Calculated properties

Within r²SCAN+rVV10, orthorhombic Co2Si(001) grown on zinc-blende ZnTe(110) is found to have a shortest film–substrate distance of 2.41 Å and an interface dipole (ID) of 0.390 eV.

TmNi2OsBe2 (Cmmm) was studied in DFT (LDA), where its shear modulus G equals 90 GPa and its modulus of elasticity in tension equals 233 GPa.

rhombohedral Ga2O3(10-11) with an orthorhombic YAlO3(110) overlayer, lattice match 3 was studied in r²SCAN+rVV10 with HSE06 band edges, where its valence band offset ΔEv (positive if lower in Ga2O3) equals 0.531 eV and its conduction band offset ΔEc (positive if lower in Ga2O3) equals 3.25 eV.

P42/mnm GeO2(110) on P-4m2 AlInP2(100) [zincblende (110)] was studied in r²SCAN+rVV10, where its ideal work of separation (W_sep) equals 1.09 J m-2, its shortest film–substrate distance equals 1.72 Å and its interface dipole (ID) equals 1.27 eV.

Ta3NiB5 (P-62c, #190) was studied in DFT-r2SCAN, where its net magnetic moment μ equals 0.00 μ_B/atom.

Within DFT-r2SCAN, GaP(110) covered by V is found to have an interfacial energy σ of -0.00524 J m-2.

Within r²SCAN+rVV10 with HSE06 band edges, hexagonal Ti2InN(0001) on rhombohedral RbLaSe2(0001) (remark: this method failed a lab check: a barrier's change between two metals on one substrate) is found to have an n-SBH of 2.71 eV and a p-SBH of 0.158 eV.

Within DFT-r2SCAN, Ca2HfGeO6 (P21/c, #14) is found to have a shear modulus G of 107 GPa and a modulus of elasticity in tension of 269 GPa.